Calculated properties

| Formula | Symmetry | System | Functional | Remark | Result |
|---|---|---|---|---|---|
| cadmium antimonide (CdSb2) | Pna2_1, #33 | (010) face, Sb-terminated, with Cd beneath, from the bulk band edges | r²SCAN+rVV10 | - | ionization energy 5.21 eV |
| monoclinic ZrO2 | P21/c | Al on Zr's site next to La on Zr's site | HSE06 | - | metastable transition level above valence band (-1/-2) 1.50 eV; metastable transition level below conduction band (-1/-2) 3.71 eV |
| barium phosphide(001) surface | I-42d, #122 | terminated by 2 Ba, with 2 P beneath | r²SCAN+rVV10 | - | outer atoms move out from slab middle (Ba) -0.19 Å |
| tetragonal garnet calcium metagermanate | - | Ca vacancy (V_Ca), site 16f at 0.12 0.0 0.25 | r²SCAN with HSE06 band edges | further charges may be stable | transition level above valence band (+2/+1) 0.56 eV; transition level below conduction band (+2/+1) 4.01 eV; transition level above valence band (+1/0) 0.94 eV; transition level below conduction band (+1/0) 3.64 eV; transition level above valence band (-1/-2) 2.10 eV; transition level below conduction band (-1/-2) 2.48 eV |
| calcium zirconium oxide (Ca2Zr7O16) | R-3, #148 | neutral O vacancy (V_O), site 6c at 0 0 0.42, O-rich | r2SCAN | - | formation energy 5.91 eV |
| Ga2Al4O9 | P-3c1 | neutral Ga vacancy, Ga-rich | r2SCAN | - | formation energy 9.90 eV |
| BaBi2B4O10(001) surface | P2_1/c, #14 | O-terminated, with BO3, BiO, BaBi, O, B, 2 B, O, O, 2 O, 2 O, O, O, 2 B, B, O and BaBi2O beneath, from the bulk band edges | r2SCAN | - | electron affinity 1.90 eV |
| barium chromium uranium sulfide (Ba4Cr2US9) | P321, #150 | (10-10) face, S-terminated, with half a plane of S and Ba beneath | r²SCAN+rVV10 | - | surface energy 0.91 J/m² |